{"compound": "amorphous InGaZnO₄ with an O vacancy, quenched at a rate of 3 K/ps", "system": "mean across samples", "method": "r2SCAN + transition-state theory", "remark": "a learned potential made the glass; not checked against measurements", "log10 of the defect diffusion coefficient in cm²/s for charge state +2 at 100 °C": -21.5, "log10 of the defect diffusion coefficient in cm²/s for charge state +2 at 200 °C": -17.1, "log10 of the defect diffusion coefficient in cm²/s for charge state +2 at 300 °C": -14.4, "log10 of the defect diffusion coefficient in cm²/s for charge state +2 at 400 °C": -12.4}